formula & symmetry & theory & result \\
\hline
Fe5Co3 & Im-3m, No. 229 & DFT (r2SCAN) & mean Bader charge (Fe) 0.16 e; mean Bader charge (Co) -0.26 e \\
ZnCoSnF6 & P312, No. 149 & r²SCAN+U & mean Bader charge (Zn) 1.51 e; mean Bader charge (Co) 1.54 e; mean Bader charge (Sn) 1.71 e; mean Bader charge (F) -0.79 e \\
Ta4MoS8 & P63/mmc, No. 194 & DFT (r2SCAN) & mean Bader charge (Ta) 1.66 e; mean Bader charge (Mo) 1.38 e; mean Bader charge (S) -1.00 e \\
CaCoHf2N4 & Cmcm, No. 63 & DFT (r2SCAN) & mean Bader charge (Ca) 1.50 e; mean Bader charge (Co) 0.86 e; mean Bader charge (Hf) 2.34 e; mean Bader charge (N) -1.76 e \\
Zr5Ti & Amm2, No. 38 & DFT (r2SCAN) & mean Bader charge (Zr) -0.05 e; mean Bader charge (Ti) 0.23 e \\
Cu4ZnS4 & I-42m, No. 121 & DFT (r2SCAN) & mean Bader charge (Cu) 0.59 e; mean Bader charge (Zn) 0.89 e; mean Bader charge (S) -0.81 e \\
Zr2Al4C5 & R-3m, No. 166 & DFT (r2SCAN) & mean Bader charge (Zr) 2.03 e; mean Bader charge (Al) 2.37 e; mean Bader charge (C) -2.70 e \\
RhSbS & Pbca, No. 61 & DFT (r2SCAN) & mean Bader charge (Rh) -0.07 e; mean Bader charge (Sb) 0.71 e; mean Bader charge (S) -0.63 e \\
CuIrF6 & P-1 & r²SCAN+U & mean Bader charge (Cu) 1.48 e; mean Bader charge (Ir) 2.22 e; mean Bader charge (F) -0.62 e \\
LaCuTeS & P21/c, No. 14 & DFT (r2SCAN) & mean Bader charge (La) 1.82 e; mean Bader charge (Cu) 0.25 e; mean Bader charge (Te) -0.85 e; mean Bader charge (S) -1.22 e \\
C16H15N3O & P21, No. 4 & r²SCAN+rVV10 & mean Bader charge (C) 0.11 e; mean Bader charge (H) 0.07 e; mean Bader charge (O) -1.20 e; mean Bader charge (N) -0.53 e \\
maricite-type sodium nickel phosphate & - & r²SCAN+U & mean Bader charge (Na) 0.89 e; mean Bader charge (Ni) 1.42 e; mean Bader charge (P) 3.86 e; mean Bader charge (O) -1.54 e \\
YCuGeSe3 & Cmcm, No. 63 & DFT (r2SCAN) & mean Bader charge (Y) 1.91 e; mean Bader charge (Cu) 0.26 e; mean Bader charge (Ge) 0.73 e; mean Bader charge (Se) -0.97 e \\
Sc4AuGaC2 & P-6m2 & DFT (r2SCAN) & mean Bader charge (Sc) 1.67 e; mean Bader charge (Au) -1.03 e; mean Bader charge (Ga) -1.22 e; mean Bader charge (C) -2.20 e \\
Tl2BaTe2 & R-3m & r²SCAN+rVV10 & mean Bader charge (Tl) 0.37 e; mean Bader charge (Ba) 1.38 e; mean Bader charge (Te) -1.07 e \\
Cu2Mg3(PO4)3 & C2/c & r²SCAN+U & mean Bader charge (Cu) 0.94 e; mean Bader charge (Mg) 1.78 e; mean Bader charge (P) 3.88 e; mean Bader charge (O) -1.57 e \\
TmCuB5O10 & Ibam, No. 72 & r²SCAN+U & mean Bader charge (Tm) 2.32 e; mean Bader charge (Cu) 1.29 e; mean Bader charge (B) 2.44 e; mean Bader charge (O) -1.58 e \\
La3P2S & Immm, No. 71 & r²SCAN+rVV10 & mean Bader charge (La) 1.68 e; mean Bader charge (P) -1.79 e; mean Bader charge (S) -1.45 e \\
C24H20N6O2 & P-1, No. 2 & r²SCAN+rVV10 & mean Bader charge (C) 0.31 e; mean Bader charge (H) 0.14 e; mean Bader charge (O) -1.23 e; mean Bader charge (N) -1.31 e \\
Hf2VAl3 & R-3m, No. 166 & DFT (r2SCAN) & mean Bader charge (Hf) 0.95 e; mean Bader charge (V) -0.12 e; mean Bader charge (Al) -0.59 e \\
Mg2RhSn2 & C2/m, No. 12 & DFT (r2SCAN) & mean Bader charge (Mg) 1.55 e; mean Bader charge (Rh) -1.82 e; mean Bader charge (Sn) -0.64 e \\
K2NaLaF6 & P21/c & DFT (r2SCAN) & mean Bader charge (K) 0.89 e; mean Bader charge (Na) 0.91 e; mean Bader charge (La) 2.30 e; mean Bader charge (F) -0.83 e \\
ZrNbNi & P21/m & DFT (r2SCAN) & mean Bader charge (Zr) 1.35 e; mean Bader charge (Nb) 0.21 e; mean Bader charge (Ni) -1.57 e \\
CaGe2S4 & Pnma & DFT (r2SCAN) & mean Bader charge (Ca) 1.55 e; mean Bader charge (Ge) 1.20 e; mean Bader charge (S) -0.99 e \\
Ba2PtS3 & Immm, No. 71 & r²SCAN+rVV10 & mean Bader charge (Ba) 1.47 e; mean Bader charge (Pt) 0.17 e; mean Bader charge (S) -1.03 e \\
Cs3TlCe2Se6 & C2/m, No. 12 & r²SCAN+rVV10 & mean Bader charge (Cs) 0.77 e; mean Bader charge (Tl) 0.50 e; mean Bader charge (Ce) 1.86 e; mean Bader charge (Se) -1.09 e \\
hafnium indium carbide (Hf2InC) & R3m, No. 160 & DFT (r2SCAN) & mean Bader charge (Hf) 1.58 e; mean Bader charge (In) -0.87 e; mean Bader charge (C) -2.30 e \\
Ag2In8Sn3 & C2/m & DFT (r2SCAN) & mean Bader charge (Ag) -0.54 e; mean Bader charge (In) 0.21 e; mean Bader charge (Sn) -0.19 e \\
LaRhAl4 & Cmcm, No. 63 & DFT (r2SCAN) & mean Bader charge (La) 1.26 e; mean Bader charge (Rh) -3.92 e; mean Bader charge (Al) 0.66 e \\
C11H11Cl2N3O3 & P-1, No. 2 & r²SCAN+rVV10 & mean Bader charge (C) 0.58 e; mean Bader charge (H) 0.16 e; mean Bader charge (O) -1.23 e; mean Bader charge (N) -1.34 e; mean Bader charge (Cl) -0.23 e \\
Ni8Si2B & C2/m & DFT (r2SCAN) & mean Bader charge (Ni) -0.11 e; mean Bader charge (Si) 0.55 e; mean Bader charge (B) -0.20 e \\
Ca13Mg2 & P-1 & DFT (r2SCAN) & mean Bader charge (Ca) 0.49 e; mean Bader charge (Mg) -2.78 e \\